At the r²SCAN level, F-doped Σ3 (112)[1-10] symmetric tilt grain boundary in bcc Mo (area per solute atom of 0.73 nm²) (remark: only its sign was checked against measurements) shows a Rice-Wang strengthening energy per solute atom (positive = strengthening, negative = embrittling), solute in its most stable site on either fracture surface of -4.97 eV and a change in work of separation per area, solute in the most favourable surface site on either side of the fracture of -1.09 J/m².

At the RPBE//rev-vdW-DF2 level, cyclo[CH2CH2CH2CH2CH2CH2]* → cyclo[CH2CH2CH2CH2CH2CH]* + H* on Ru/Si-terminated CsCl-type RuSi(110) (remark: the reactant is unbound in this method, so this means little) shows an ETS − EIS, with the adsorbed reactant as initial state of 1.30 eV.

At the B2GP-PLYP-D3(BJ)//ωB97X-D3(BJ) level, the gas-phase dissociative electron attachment e⁻ + SiPhCl2 → SiPhCl + Cl⁻ (remark: not checked against measurements) shows a thermochemical threshold at 0 K of -0.28 eV.

According to HSE06 on r2SCAN geometries, an O atom (bonded to 1 In and 2 Zn; to 2 In and 2 Zn without the defect; 2.02 Å from the defect) at interstitial H (charge -1; as a hydroxyl; nearest metals Zn at 2.4 Å, Ga at 2.5 Å, Zn at 3.0 Å, In at 3.2 Å and Ga at 3.3 Å) in amorphous phase of In-Ga-Zn-O with 4:2:3 cation stoichiometry (remark: such values missed their lab check; a learned potential made the glass; it may ionize in a larger cell; metals trap two of the electrons, and in HSE06 such forms are almost never as stable as charge +1; includes a lasting rearrangement of the glass; the sign means little, as η is near 1) has a ¹⁷O QCC (C_Q) of 3.13 MHz.

At the PBEsol on HSE06 geometries level, Zr_i in diamond cubic Si (charge 0, spin 1, about C3v symmetry, nucleus: Si with 4 Si at 2.31 to 2.35 Å, 4.84 Å from the atom with the most spin, mean of 3 alike) (remark: the ground state is unsure; not fully relaxed) shows a site spin magnetisation (Voronoi-cell integration) of 0.016 electrons.

According to PBE0-D3(BJ)//ωB97X-D3(BJ), gaseous OsH3⁻ (triplet, anion of: osmium trihydride) (remark: a ground state's spin is unsure) has a singlet–triplet splitting ΔEST (singlet minus triplet, no ZPE) of 0.02 eV and a quintet–triplet electronic energy gap (EQ − ET) of 0.33 eV.

At the r²SCAN level, a Zn atom (bonded to 4 O; 3.78 Å from the defect) at an O vacancy (charge 0; the missing O was bonded to 1 In, 1 Ga and 2 Zn; nearest metals Ga at 1.7 Å, Zn at 1.7 Å, In at 1.8 Å, Zn at 2.3 Å and In at 3.4 Å) in amorphous phase of In-Ga-Zn-O with 1:1:2 cation stoichiometry (remark: such values missed their lab check; a learned potential made the glass) shows a ⁶⁷Zn quadrupole coupling constant (C_Q) of 34.2 MHz and a ηQ of 0.80.

At the r2SCAN+rVV10 with spin–orbit coupling level, Zn substituting for Sn in free-standing monolayer 1T-SnSe2 (remark: depends on the cell's size; the same atoms are lower as another defect; such values missed their lab check) shows a (+/0) donor level above the valence band of 0.52 eV, a (+/0) donor level below the conduction band of 0.55 eV and a (+1/0) transition level referenced to vacuum of -5.77 eV.

According to RPBE//rev-vdW-DF2, the reaction 3 Mo(s) + HCOOH(g) → Mo2C(s) + MoO2(s) + H2(g) (remark: not checked against measurements) has an electronic energy change of the reaction, ΔE of -1.71 eV, a ΔrG at 200 °C, pi = 1 bar for every gas of -1.56 eV, a ΔrG at 300 °C, pi = 1 bar for every gas of -1.48 eV and a ΔrG at 400 °C, pi = 1 bar for every gas of -1.40 eV.

At the r²SCAN level, an In atom (bonded to 5 O at 2.07 to 2.34 Å) in amorphous InGaZnO4 (cooled at 3 K/ps) (defect-free, quenched sample 4) (remark: such values missed their lab check, which had only other elements; a learned potential made the glass) shows an indium-115 quadrupolar coupling C_Q of 245 MHz and a ηQ of 0.76.

At the LAK on r2SCAN geometries level, a Ga atom (neighbours O at 1.85, 1.86 and 1.91 Å; H at 1.58 Å; nearest metal In at 2.99 Å; 1.58 Å from the defect) at an O vacancy holding two H (charge +1; as one H on metal and a hydroxyl; the missing O was bonded to 2 In and 1 Ga; nearest metals Ga at 1.9 Å, In at 2.4 Å, In at 2.5 Å, Zn at 3.2 Å and Zn at 3.7 Å) in amorphous In-Ga-Zn oxide (In:Ga:Zn = 5:1:6) (remark: not checked against measurements; a learned potential made the glass; the isotropic part lacks core polarization; this form is never the stable one in HSE06) shows an isotropic component of the ⁶⁹Ga hyperfine coupling tensor of 239 MHz, a ⁶⁹Ga principal HFCC (smallest in magnitude) of 229 MHz, a principal value of A(⁶⁹Ga) with the second-largest magnitude of 229 MHz and a ⁶⁹Ga hyperfine tensor eigenvalue of greatest magnitude of 260 MHz.

According to r2SCAN molecular dynamics, one impact of a neutral 35 eV Ar atom on adsorbate-free Ru(0001) (incident along the normal, aimed at a point 0.1 Å from the middle of the widest gap between the top atoms, on a line that passes 1.46 Å from Ru at the top and 1.58 Å from Ru at the top, slab at 0 K) (remark: not checked against measurements; one trajectory, not a mean) has an E_kin(reflected Ar) of 2.24 eV, an energy ratio E1/E0 of the scattered Ar projectile of 6.4 %, an outgoing angle of the reflected argon atom with respect to the surface normal of 1 deg and a total scattering angle of reflected Ar with respect to the incident beam direction of 179 deg.

At the HSE06 on r2SCAN+rVV10 geometries level, As-substituted 2H-WSe2 (P63/mmc, 2.08% of Se replaced, N_As = 6.7×10²⁰ cm⁻³) (bulk layered material, ordered neutral dopants, lattice constants fixed at pristine r2SCAN+rVV10 values, SOC neglected) (remark: this method missed its lab check) shows a calculated ΔEg (undoped host, same hole density, jellium background) of -0.030 eV.

At the RPBE level, an adsorbed Cu monomer on Cl-modified Ir(111) (¼ ML Cl) (remark: not checked against measurements; the adatom is metastable, as it's lower once it enters or rearranges the surface; it may sink or react before it hops; it has partly or wholly broken a bond of the surface; the added element's arrangement is assumed) shows a ΔE_hop, easy direction of 0.416 eV.

According to r2SCAN+rVV10, the reaction MoCl5 → MoCl4* + Cl* at a full inhibitor layer of acetylacetone (enol) (bound by Hacac + OH* → C5H7O2* + H2O; 3.1 per nm²) on amorphous Ta2O5 surface with an OH density of 4.7 nm⁻² (lateral cell area: 1.27 nm²) (remark: not checked against measurements; a product has no bond to the surface, and might desorb; a surface atom is drawn up, over an unknown barrier; one patch of a glass that a learned potential made; other bonds change too; the slab has a lower form) has a reaction energy before product desorption, relative to the separated reactants of -2.48 eV.

According to ωB97M-V//ωB97X-D3(BJ), the gas-phase ion-pair dissociation e⁻ + SiHFBrI → SiHFBr⁺ + I⁻ + e⁻ (remark: not checked against measurements) has a thermochemical threshold at 0 K of 8.08 eV.

At the rev-vdW-DF2 level, CHCHCHC on Cu(111) shows a Bader net charge Q_ads of -0.82 e, a ΔΦ (after minus before adsorption) at one adsorbate per 0.9 nm² of -0.48 eV and a top harmonic vibrational frequency of the adsorbed species of 3010 cm-1.

At the r2SCAN-D4/SMD//B3LYP-D4 level, the aqueous reaction CH3C(O)OOH + SiHF(GeH3)2 → CH3COOH + SiF(OH)(GeH3)2 (undissociated molecules at 1 mol/L in pure water, no explicit solvent) (remark: checked against only a few measurements) shows a ΔG_rxn at 25 °C of -424.7 kJ mol⁻¹.

At the transition-state theory on optB88-vdW//r2SCAN+rVV10 level, WCl5 adsorbed on a full inhibitor layer of butanethiol (bound by BuSH → C4H9* + S* + ½ H2; 2.7 per nm²), less one molecule per cell, on bare W(110) (1.48 nm² cell, gas at 10 Pa) (remark: not checked against measurements; with estimated vibrations) shows a log₁₀ of the equilibrium fractional surface coverage of the undissociated molecule at 400 °C, reactions excluded of 0.0.

According to ωB97M-V/SMD//B3LYP-D4, Si-Cl cleavage by HF2⁻(aq) in SiCl3-Cl (3 additional explicit water molecules, 1 M etchant, associative mechanism) (remark: this method missed its lab check; the change with temperature is unreliable) has a Gibbs free energy barrier at 80 °C (largest rise from the reactants or any preceding minimum) of 50.9 kJ mol⁻¹ and a log10 of the Eyring rate constant per bond (s⁻¹) at 80 °C and 1 M etchant of 5.3.

According to r2SCAN+rVV10//rev-vdW-DF2, the reaction Rh(acac)(CO)2* → Rh(CO)2* + acac* on Rh(111) precovered with 23.5 B per nm² (1.57 nm² cell, acac: acetylacetonate) (remark: the same calculation in rev-vdW-DF2 missed its lab check on clean surfaces' barriers; the layer has a lower arrangement that the search missed; the saddle has no imaginary mode on a rigid slab; the surface itself rearranges; the search may have missed a lower arrangement of the layer; the slab's lower magnetic state isn't used; it binds differently on the clean surface) has a transition-state destabilisation relative to the clean surface, both energies referenced to the gas (positive = less stable) of 1.29 eV.

At the harmonic transition-state theory on r2SCAN+rVV10//rev-vdW-DF2 level, the reaction MoO2Cl* → MoO2* + Cl* on Si-terminated Mo3Si(110) (remark: the same calculation in rev-vdW-DF2 missed its lab check on barriers) shows a log10(k1/s⁻¹), forward step, T = 200 °C of 8.3, a log10(k1/s⁻¹), forward step, T = 300 °C of 9.1, a log10(k1/s⁻¹), forward step, T = 400 °C of 9.6 and a log₁₀(k_−1/s⁻¹), reverse step, per site with θ = 1 for each reacting adsorbate, T = 300 °C of 9.1.

According to r2SCAN + Kubo-Greenwood on PBEsol geometries, structurally amorphous TiSi2 (liquid-quenched, without atomic vibrations) (remark: this method missed its lab check on glasses; such Si-rich glasses come out far too low; a learned potential made the glass) has a residual resistivity of 180 μΩ cm.

At the HSE06 on r2SCAN geometries level, an O atom (bonded to 1 Ga and 3 Zn; 2.85 Å from the defect) at interstitial H (charge -1; as H on metal; nearest metals Zn at 1.6 Å, Ga at 2.4 Å, Zn at 2.8 Å, Zn at 2.9 Å and Zn at 3.0 Å) in amorphous In-Ga-Zn oxide (In:Ga:Zn = 1:3:6) (remark: such values missed their lab check; a learned potential made the glass; usually not the lowest form at this charge) shows a ¹⁷O QCC (C_Q) of 2.17 MHz.

According to PBE0-D3(BJ)//ωB97X-D3(BJ), gaseous Ge(NH2) (name: amidogermanium) (remark: not checked against measurements) has an IE_v of 6.94 eV, an adiabatic ionization potential of 6.89 eV, an adiabatic electron affinity (EA_a) of 0.28 eV and a vertical detachment energy (VDE) of the anion of 0.57 eV.

According to PBE0-D3(BJ), the gas-phase reaction Mo(NEtMe)6 + H2O → Mo(NEtMe)5(OH) + HNEtMe has an absolute value of the TS imaginary frequency of 173 cm-1, a d(O-H) of the breaking bond in the transition state of 1.381 Å, a d(Mo-N) of the breaking bond in the transition state of 2.459 Å, a N···H separation in the TS structure for the nascent bond of 1.097 Å and a Mo···O separation in the TS structure for the nascent bond of 2.607 Å.

According to scalar-relativistic MP2, the N–Xe pair (neutral atoms, isolated) (lowest potential curve found, separated-atom asymptote set to zero) (remark: not checked against measurements) has an interaction energy ΔE_int at 0.2 Å of 7028.5 eV, an interaction energy ΔE_int at 0.25 Å of 4342.1 eV, an interaction energy ΔE_int at 0.3 Å of 2863.5 eV, an interaction energy ΔE_int at 0.35 Å of 1998.4 eV, an interaction energy ΔE_int at 0.4 Å of 1447.3 eV and an interaction energy ΔE_int at 0.45 Å of 1064.9 eV.

At the r2SCAN+rVV10 level, a free-standing (101) film of 5 cation layers cut from tetragonal (P42/nmc) HfO2 (indexed on a 3.6 × 3.6 × 5.2 Å cell, with 1 NH3 taken up on each face per 45 Å² cell) (remark: not checked against measurements; it may have no barrier to the lower form; sensitive to the arrangement of H; only metastable; the k-mesh can miss a band edge) shows an Eea relative to the bulk conduction-band edge (mean of both sides) of 1.11 eV.

At the LDA level, TiO2 in the rutile structure with Sc on 2 of the Ti sites and 1 O site left vacant in 8 formula units (coherent epitaxial (101) film on SnO2, most stable of the arrangements tested, P1 structure, in the ideal rutile frame) (remark: the same calculation in PBEsol on the r2SCAN+rVV10 structure missed its lab check) shows an optical relative permittivity parallel to a of 5.67, an ε^∞_bb of 5.71 and an optical dielectric constant along the c axis of 6.49.

According to r2SCAN+rVV10, N2O adsorbed on a β-Si3N4(0001) surface terminated with 6.0 OH nm⁻² and 6.0 NH nm⁻² (molecular adsorption, coverage 0.67 nm⁻²) (remark: the surface is metastable, as it has a lower form) has a closest-contact distance between adsorbate O and surface H atoms not bonded to each other of 2.42 Å, a maximum adsorption-induced N–O bond length change of 0.004 Å and a largest Δr(N–N) upon adsorption of -0.003 Å.

According to CCSD(T)//ωB97X-D3(BJ), the electron-induced dipolar dissociation of gaseous CH2FCH2F into F⁻ and rearranged CH2FCH2⁺ (parent molecule: 1,2-difluoroethane) (remark: not checked against measurements) has a thermochemical threshold at 0 K of 9.15 eV.

At the rev-vdW-DF2 level, an adlayer of CH3 on Co/Si-terminated CoSi2(110) (1.21 nm² cell) (remark: not checked against measurements; a forced packing, past saturation) shows an average adsorption energy per adsorbate at a coverage of 13.2 nm⁻² (negative if bound) of -1.35 eV.